Calculated properties

We ran DD-RSH-CAM on Li on Pb's site in PbZrO3 (Pbam) (on the 4g site with 4 O neighbours at a mean 2.50 Å) (remark: this method missed its lab check) and found that its transition level ε(3+/-) measured from the VBM is 0.80 eV and its transition level ε(3+/-) measured down from the CBM is 3.63 eV. We ran HSE06 + a hydrogenic model with r2SCAN's band mass on Ca on Sb's site in rhombohedral Sb2Te3 (R-3m) (remark: an unsure finite-size correction; spin-orbit coupling matters here, and is left out; this method missed its lab check) and found that its transition level ε(0/-) measured from the VBM is 0.00 eV and its transition level ε(0/-) measured down from the CBM is 0.47 eV. We ran hybrid DFT (HSE06) on $\mathrm{Mo_{Zn}}$ in MgZn$_3$Se$_4$ (P$\bar{4}$3m, cubic) (ordered alloy) (remark: less sure for a partly filled d or f shell; the host's gap may be too narrow) and found that its transition level ε(2+/+) measured from the VBM is 0.83 eV, its transition level ε(2+/+) measured down from the CBM is 1.81 eV, its transition level ε(+/0) measured from the VBM is 1.60 eV and its transition level ε(+/0) measured down from the CBM is 1.04 eV. We ran r2SCAN+rVV10 on Mn_ad on free-standing ML 2H-WS$_2$ (remark: such values missed their lab check) and found that its transition level ε(2+/+) measured from the VBM is -0.66 eV, its transition level ε(2+/+) measured down from the CBM is 2.63 eV, its (+2/+1) transition level referenced to vacuum is -6.61 eV, its transition level ε(+/0) measured from the VBM is 1.45 eV, its transition level ε(+/0) measured down from the CBM is 0.52 eV and its (+1/0) transition level referenced to vacuum is -4.50 eV. We ran r2SCAN with HSE06 band edges on $\mathrm{Mn_{i}}$ in hexagonal lanthana (P$\bar{3}$m1, trigonal) (remark: a lower state may be missing; less sure for a partly filled d or f shell; r2SCAN misplaces the host's 4f levels; an unsure finite-size correction; the host's gap may be too narrow) and found that its transition level ε(4+/3+) measured from the VBM is 1.45 eV and its transition level ε(4+/3+) measured down from the CBM is 3.83 eV. We ran G₀W₀@r2SCAN + r2SCAN relaxation energies on $\mathrm{W_{In}}$ in InAlP$_2$ (P$\bar{4}$m2, tetragonal) (remark: spin-orbit coupling matters here, and is left out; less sure for a partly filled d or f shell; not converged with the cell's size; not checked against measurements) and found that its transition level ε(0/-) measured from the VBM is 2.05 eV. We ran DD-RSH-CAM on As on O's site in B-Nb2O5 (C2/c) (on the 8f site with 2 Nb neighbours at a mean 1.94 Å) (remark: a lower state may be missing; an unsure finite-size correction; this method missed its lab check) and found that its transition level ε(7+/5+) measured from the VBM is 2.62 eV and its transition level ε(7+/5+) measured down from the CBM is 2.20 eV. We ran r2SCAN+rVV10 on r2SCAN geometries on interstitial Ag in amorphous In$_2$O$_3$ (averaged over the lowest-energy site in each cell) (remark: not checked against measurements; a learned potential made the glass) and found that its transition level ε(2+/+) measured from the VBM is 0.44 eV. We ran G₀W₀@r2SCAN + r2SCAN relaxation energies on Pd on Ga's site in GaAl7N8 (Cm) (an ordered alloy) (remark: less sure for a partly filled d or f shell; an unsure finite-size correction; the host's gap may be too narrow; not converged with the cell's size; not checked against measurements) and found that its transition level ε(2-/3-) measured from the VBM is 4.75 eV. We ran hybrid DFT (HSE06) on $\mathrm{Sn_{Zn}}$ in zinc-blende ZnSe (F$\bar{4}$3m, cubic) (total magnetic moment 0 μB for q = +2 and 1 μB for q = +1) and found that its transition level ε(2+/+) measured from the VBM is 1.22 eV and its transition level ε(2+/+) measured down from the CBM is 1.20 eV. When interstitial Au in rhombohedral YOF (R-3m) is calculated with r2SCAN with HSE06 band edges (remark: a lower state may be missing; spin-orbit coupling matters here, and is left out; less sure for a partly filled d or f shell; an unsure finite-size correction; the host's gap may be too narrow), the transition level ε(3+/+) measured from the VBM is 1.36 eV and the transition level ε(3+/+) measured down from the CBM is 5.28 eV. We ran HISS on the ($\mathrm{Ca_{Hf}}$ + $\mathrm{H_{i}}$) complex in monoclinic hafnia (total magnetic moment 1 μB for q = 0 and 0 μB for q = -1) (remark: one charge is never the lowest (negative U); this method missed its lab check) and found that its transition level ε(0/-) measured from the VBM is 1.18 eV and its transition level ε(0/-) measured down from the CBM is 5.40 eV. When $\mathrm{Fe_{Ti}}$ in rutile (titanium dioxide) (total magnetic moment 4 μB for q = 0 and 5 μB for q = -1) is calculated with HISS (remark: depends on the cell's size; this method missed its lab check), the transition level ε(0/-) measured from the VBM is 0.71 eV and the transition level ε(0/-) measured down from the CBM is 3.44 eV. We ran hybrid DFT (HSE06) on Be on Si's site next to N on C's site in 4H-SiC (P63mc) (in its lowest form at each charge) (remark: not checked against measurements) and found that its transition level ε(0/-) measured from the VBM is 0.55 eV, its rate of change with pressure of E$_T$ − E$_V$ for the (0/-1) level is -2 meV/GPa and its pressure coefficient of the energy separation from the (0/-1) level up to the CBM is 4 meV/GPa. When Mn on Al's site in α-Al2O3 (R-3c) (net spin 3 μB at charge +1 and 4 μB at charge 0) is calculated with DFT (r2SCAN) (remark: this method missed its lab check), the transition level ε(+/0) measured from the VBM is 2.48 eV and the transition level ε(+/0) measured down from the CBM is 4.67 eV. We ran DD-RSH-CAM on $\mathrm{Si_{O}}$ in rhombohedral LAO (remark: not converged with the cell's size; r2SCAN misplaces the host's 4f levels; the host's gap may be too wide) and found that its transition level ε(0/2-) measured from the VBM is 4.89 eV and its transition level ε(0/2-) measured down from the CBM is 1.53 eV.